First-principles data

HSE run on Si-I, platinum substitutional, charge +1, spin 1/2, about C3v symmetry, nucleus: Pt with 4 Si at 2.36 to 2.37 Å, part of the defect, 2.37 Å from the atom with the most spin (remark: transition-metal guests' couplings missed their lab check; much of the isotropic part may be the PAW potential's error; the orbital term is left out, and may be large) finished: smallest-magnitude principal value of the ¹⁹⁵Pt hyperfine tensor = 315 MHz, principal component of A(¹⁹⁵Pt) with the middle absolute value = -556 MHz, largest-magnitude principal ¹⁹⁵Pt HFCC = -556 MHz, core-polarization part of the isotropic ¹⁹⁵Pt hyperfine coupling = -65.2 MHz